Simulation summary

When the gas-phase reaction TiBr4 + H2 → TiHBr3 + HBr is calculated with transition-state theory on CCSD(T)//PBE0-D3(BJ) (remark: not checked against measurements), the common logarithm of the pseudo-unimolecular rate constant in s⁻¹ at 200 °C with the co-reactant at 100 Pa is -14.7, the common logarithm of the pseudo-unimolecular rate constant in s⁻¹ at 300 °C with the co-reactant at 100 Pa is -11.3 and the common logarithm of the pseudo-unimolecular rate constant in s⁻¹ at 400 °C with the co-reactant at 100 Pa is -8.9.
When InGaZnO₄ in the R3m structure with 11.1% Si occupancy of the In positions (dopant density 1.4×10²¹ cm⁻³) (crystalline, Ga and Zn in distinct layers, ordered neutral dopants, lattice constants fixed at pristine r2SCAN values, SOC neglected) is calculated with HSE06 on r2SCAN geometries (remark: this method missed its lab check), the calculated band gap change of the undoped host at the same electron concentration in a jellium background is -0.130 eV, the optical bandgap increase of the undoped host with as many excess electrons in a homogeneous neutralizing background is 1.257 eV, the conductivity effective mass of the undoped host with an equal electron concentration in jellium is 0.443 m_0 and the bare free-carrier plasmon energy of the impurity-free host with the same number of added electrons in jellium is 2.06 eV.
When a surface Hf atom (bonded to 6 O, and to Cl of the adsorbate; 1.6 Å below the adsorbate-free surface's top heavy atom) beside intact adsorbed MoO2Cl2 on hydroxylated (1̄11) face of monoclinic-phase HfO₂ bearing 2.3 terminal and 2.3 bridging OH groups per square nanometer (surface coverage 0.76 nm⁻²) is calculated with HSE06 ΔSCF on r2SCAN+rVV10 geometries (remark: its lab check passed, but had no case like this; less sure for a transition metal in a compound), the binding energy offset of the hafnium 4f7/2 photoemission peak from the substrate's own peak is 0.20 eV.
When the 180° ferroelectric domain wall parallel to (010) in the polar orthorhombic (Pca2_1) phase of Hf₀.₈₇₅Ce₀.₁₂₅O₂ (tetragonal distortion pattern preserved across the wall, polar layers aligned, single random configuration of 216 sites) is calculated with r2SCAN+rVV10, the single-domain lattice parameter a is 5.270 angstrom, the lattice constant b (of a single domain) is 5.076 Å and the c-axis length of the single-domain crystal is 5.103 angstrom.
When Ag solute atom in the Σ7 (321)/[1̄11] symmetric tilt GB in face-centred cubic Cu (replacing copper 2.1 Å from the grain-boundary plane, one solute atom for every 0.96 nm²) is calculated with r2SCAN meta-GGA (remark: this method missed its lab check), the ΔE_seg (bulk Cu substitutional reference, negative = exothermic segregation) is -0.16 eV.
We ran DFT (PBEsol) on nonpolar layered hexagonal Al₀.₇₅Sc₀.₂₅N with its layers held flat and zinc substituting for 2.08% of the cations and oxygen for 2.08% of the anions (0 GPa, Al₃₅Sc₁₂ZnN₄₇O quasirandom supercell, single configuration) (remark: not checked against measurements) and found that its unit-cell dimension a is 3.403 angstrom and its c is 4.248 angstrom.
We ran transition-state theory on ωB97M-V//PBE0-D3(BJ) on the gas-phase reaction GaH3 + HF → GaH2F + H2 (remark: not checked against measurements; the barrier from the reactants' complex may be much higher) and found that its common logarithm of the pseudo-unimolecular rate constant in s⁻¹ at 200 °C with the co-reactant at 100 Pa is 1.6, its common logarithm of the pseudo-unimolecular rate constant in s⁻¹ at 300 °C with the co-reactant at 100 Pa is 2.0 and its common logarithm of the pseudo-unimolecular rate constant in s⁻¹ at 400 °C with the co-reactant at 100 Pa is 2.3.
When CHCH(O)CHC(a) → CCHCH(C)O(a) + H(a) on the Ru(0001) facet is calculated with rev-vdW-DF2 (remark: not checked against measurements), the ΔrE for separately adsorbed species is -0.27 eV.
We ran r2SCAN meta-GGA on O occupying an interstitial site at the coincidence-site-lattice (CSL) interface of tetragonal MoSi₂(110) and WC-structured TaN(0001) with Ta termination (1 solute per 0.71 nm², 4:9 surface unit cell match, twist angle 0.1°, TaN strain 2.8% and 2.5%) (remark: this method missed its lab check; an idealized interface, with no sites tried inside the TaN; the host has moments that may be an artifact; the conductor would break within itself first) and found that its change in Griffith work of interfacial separation per solute atom (Rice-Wang, negative if embrittling), solute on the MoSi₂ fracture surface is -0.35 eV and its change in work of separation per unit area, solute on the MoSi₂ fracture surface is -0.08 J/m2.
We ran r2SCAN meta-GGA on an O atom (bonded to 2 In and 2 Zn; 2.62 Å from the defect) at an O vacancy holding two H (charge 0; as two H on metals; the missing O was bonded to 2 In and 2 Zn; nearest metals Zn at 1.9 Å, Zn at 2.3 Å, In at 2.4 Å, In at 2.6 Å and Zn at 2.7 Å) in amorphous indium-zinc oxide (1:3 In:Zn) (remark: such values missed their lab check; a learned potential made the glass; includes a lasting rearrangement of the glass) and found that its C_Q (e²qQ/h) of ¹⁷O is 3.30 MHz and its quadrupole asymmetry parameter η is 0.76.
When the reaction Cl* + H* → HCl(g) (recombinative desorption) at the two atoms of one dimer (Ge-Cl and Si-H) on clean Ge(001)-(2×1) apart from the reaction site (periodic surface cell, 2.56 nm²) is calculated with rev-vdW-DF2//r2SCAN+rVV10 (remark: r2SCAN+rVV10 missed its lab check on barriers; the saddle may be that of another motion), the activation energy is 1.85 eV, the barrier for the back reaction out of an intermediate is 1.04 eV and the overall kinetic barrier for reaction and desorption (largest cumulative climb between any state and a later one) is 1.95 eV.
We ran transition-state theory on optB88-vdW//r2SCAN+rVV10 on the reaction O-H* + Ru(C6H6)(chd) → O-Ru(C6H6)(chd·H)* (Ru(C6H6)(chd) = (benzene)(1,3-cyclohexadiene)ruthenium) at a full inhibitor layer of acetic acid (bound by AcOH + OH* → C2H3O2* + H2O; 0.7 per nm²) on methyl-terminated amorphous SiO₂ with residual OH (2.8 Si-CH₃ and 1.4 OH per nm²), a model of SiOCH (1.45 nm² periodic slab, gas held at 10 Pa) (remark: not checked against measurements; a spectator ligand has slipped on or left its metal; from a constrained structure, not a true saddle; one patch of a glass that a learned potential made; the slab may have a lower form; with estimated vibrations) and found that its Arrhenius activation energy of the reaction from the adsorbed state at 250 °C is 1.91 eV, its base-10 logarithm of the unimolecular rate constant from the adsorbed state in s⁻¹ at 250 °C is -6.9, its log10 of the rate constant of the reverse reaction in s⁻¹ at 250 °C is 6.1 and its log10(forward TOF / s⁻¹) at 250 °C, without the back reaction is -14.1.
When wurtzite AlN with Ca on 8.33% of the cation sites and Ti on 8.33% of the cation sites (stress-free, one quasi-random Al40Ca4Ti4N48 cell) is calculated with DFT-LDA (remark: the same calculation in r2SCAN+rVV10 missed its lab check), the high-frequency relative permittivity ε∞ perpendicular to c is 5.08 and the electronic dielectric constant along [0001] is 5.40.
When the gas-phase dissociative ionization e⁻ + CF3OCH3 → CF3O⁺ (much stretched) + CH3 + 2 e⁻ (parent molecule: methyl trifluoromethyl ether) is calculated with CCSD(T)//ωB97X-D3(BJ) (remark: DFT may falsely share the charge between the ion's pieces), the 0 K thermochemical limit for the reaction is 16.94 eV.
When an O atom (bonded to 3 In; 3.03 Å from the defect) (the higher in shift of 2 such) at an O vacancy (charge 0; the missing O was bonded to 4 In; nearest metals In at 1.6 Å, In at 1.8 Å, In at 2.2 Å, In at 2.5 Å and In at 3.6 Å) in In₂O₃ (amorphous) is calculated with r2SCAN meta-GGA (remark: not checked against measurements; a learned potential made the glass; with the core hole its sign may differ), the initial-state O 1s core-level binding energy shift relative to the O average in the defect-free film is 0.01 eV and the initial-state oxygen 1s core-electron binding energy minus that of the same atom without the defect is 0.04 eV.
When a freestanding (110) film of cubic-phase CeO₂ (fluorite, space group Fm-3m) with a thickness of 4 cation layers (clean surface) is calculated with LDA on r2SCAN+rVV10 geometries (remark: not checked against measurements), the E_surf (mean of both faces) is 1.31 J/m2, the energy relative to the bulk cubic (fluorite, Fm-3m) phase is 849.2 meV per cation and the magnitude of the vacuum-level offset between the two faces is 0.00 eV.